rev-vdW-DF2 run on solid Y(C8H17N2)3 (C8H17N2 has SMILES CC[N-]C(C)=NC(C)(C)C), molecular crystal, space group P21/c, 4 formula units per primitive cell, hypothetical packing copied from the Gd analogue finished: calculated density = 1.224 g/cm^3, unique-axis length = 19.324 angstrom
r2SCAN+rVV10 run on tetragonal (P42/nmc) Hf0.5Zr0.5O2:Mg with Mg at a cation-site fraction of 6.25% and compensating V_O at an O-site fraction of 3.12%, fully relaxed, single Hf15Zr15Mg2O62 SQS (remark: the tetragonal cell is distorted, and is tetragonal only on average) finished: crystal density = 7.985 g/cm^3, effective polar-mode frequency = 219 cm^-1